First-principles data

Q: What does r²SCAN on HSE06 geometries give for the Ni_i defect in monoclinic hafnium oxide (charge +1, spin 1/2, about Ci symmetry, nucleus: Hf with 7 O at 2.04 to 2.25 Å, 3.78 Å from the atom with the most spin, mean of 2 alike) (remark: hardly checked against measurements for such a metal; the isotropic part lacks core polarization)?
A: The A_iso(¹⁷⁷Hf) is 0.89 MHz and the ¹⁷⁷Hf anisotropic hyperfine parameter b (A∥ = a + 2b) is 0.36 MHz.